DFT results

Formula; Space group; Case; Theory; Remark; Result; lab value
V3Ir; Fm-3m, #225; neutral vanadium monovacancy (v_V) (next to 8 V), 32-atom cell, V-rich; PBEsol; -; formation energy E_f 1.93 eV; -
chalcopyrite AgAlTe2; -; Al-site Co (Co_Al), 1 in 8; HSE06; doubtful: the step to a band edge, which was taken from another method's bands, may not hold here; theoretical largest Eg near the Fermi energy 1.501 eV; undoped AgAlTe2 (I-42d): band gap = 2.27 eV
ordered GaP0.625As0.375; P1, #1; neutral antisite P on the As sublattice (P_As) (site 2 of 3), 32-atom cell; r2SCAN; -; "theoretical largest Eg near the Fermi energy 1.686 eV; theoretical energy of the lowest unoccupied state relative to the highest occupied state 1.686 eV"; -
Nb8V2Mo; C2/m, #12; -; r2SCAN; -; average DOS within approximately ±0.4 eV of the Fermi level 1.248 states/eV per atom; -
HfNb2MoC4; C2/m; -; AM05; -; average DOS within approximately ±0.2 eV of the Fermi level 0.422 states/eV per atom; -
Cu2FeSiSe4; Fmm2, #42; neutral Se monovacancy (V_Se) (site 1 of 2), 32-atom cell; HSE06; -; "theoretical largest Eg near the Fermi energy 1.015 eV; theoretical energy of the lowest unoccupied state relative to the highest occupied state 1.015 eV; net μ_spin per cell 0.000 Bohr magnetons; largest local magnetic moment (spin contribution) 3.503 Bohr magnetons"; -
ScAg3Zn8; P3m1; -; HSE06; -; mean atomic volume 16.0 Å³ per atom; -
Mg4IrCu; P4/mmm, #123; -; HSE03; -; average DOS within approximately ±0.2 eV of the Fermi level 0.253 states/eV per atom; -
CoIn; P6/mmm, #191; (10-10) surface plane, 10.4 Å film; r²SCAN+rVV10; doubtful; DOS spin polarization near EF -26.09 %; -
BaMgSnAs2; Cmc21, #36; -; HSE06; -; theoretical bandgap 0.00 eV; -
CaNiSi2; Cmcm, #63; -; PBEsol; without LO-TO splitting; highest optical phonon frequency at Γ 432 cm^-1; -
NaAlP2Se6; -; two-dimensional crystal; HSE06; -; "theoretical largest Eg near the Fermi energy 3.148 eV; theoretical energy of the lowest unoccupied state relative to the highest occupied state 3.148 eV"; -